Calculated properties

Formula  Space group  Method  Remark  Result
Fm-3m SrF2(111) on P63/mmc BaAgSb(0001)  -  r2SCAN+rVV10 with HSE06 band edges  -  band offset VBM(SrF2) − VBM(BaAgSb) -8.18 eV; band offset CBM(SrF2) − CBM(BaAgSb) 0.539 eV
Ti2AlN deposited on ZnS(110)  -  r²SCAN  -  interface energy per unit area -0.894 J/m²
Ta3P  I-4  r²SCAN  -  formation energy per atom -0.65 eV atom⁻¹
W(110) on YAlO3(001) (orthorhombic perovskite structure)  -  r2SCAN+rVV10  this method failed a lab check: a work of adhesion's change between two substrates  interface separation energy 1.95 J/m²; interfacial work of adhesion (bounded above by 2γ of the metal) 1.95 J/m²; Young's contact angle 120 deg
LiTh2B3N6  C2/c  PBEsol  -  computed direct gap Eg^dir 1.85 eV; computed Eg^SOC 1.82 eV
Fm-3m KCl(100) on F-43m TmNiSb(100)  -  r2SCAN+rVV10 with HSE06 band edges  4f levels left out  band offset VBM(KCl) − VBM(TmNiSb) -5.79 eV; band offset CBM(KCl) − CBM(TmNiSb) 0.419 eV
cubic ZnS(110) covered by Sm(0001)  -  r2SCAN+rVV10  this method failed a lab check: work of separation  work of separation per unit area 2.13 J/m²
Te(10-10) covered by CrO2(100)  -  r2SCAN+rVV10  this method failed a lab check: work of separation  work of separation per unit area 0.487 J/m²